Simulation summary

formula; space group; case; method; remark; result
orthorhombic In2AgNi(010) surface; Imm2; film thickness 10.8 Å; HSE06 hybrid DFT; doubtful; work function 4.2 eV
HgZn4S2Te3; R3m; neutral Te-on-Hg antisite, 40-atom cell; r2SCAN+D4; -; "total spin moment per cell 2 μB; maximum site-projected spin moment 0.562 μB"
tetragonal SnAg2Pd9; P4/mmm; neutral tin on the silver site, 24-atom simulation cell; r2SCAN-L; -; DOS near E_F (about ±0.4 eV) 0.785 states/eV per atom
tetragonal Al2CuPd; P4/mmm; neutral palladium vacancy defect, 32-atom simulation cell; r2SCAN+rVV10; -; DOS near E_F (about ±0.4 eV) 0.207 states/eV per atom